PET-MAD-S 1.6 (machine-learned potential) predicts that the Mg2RhZr(110) surface in P4mm (4.6 Å thick film) has a specific surface energy of 1.22 J m⁻².
SevenNet-0 (machine-learned potential) predicts that the (111) surface of Sc6Al2O in Fm-3m (10.1 Å film) has a specific surface energy of 1.18 J m⁻².